Crystal & Symmetry & Method & Result \\
\hline
GeCl$_{2}$ & No. 62 & r²SCAN+rVV10 & net magnetization 0.00 Bohr magnetons per atom \\
Ta$_{3}$SeI$_{4}$Br$_{3}$ & No. 156 & r²SCAN+rVV10 & average volume per atom 28.9 A^3/atom \\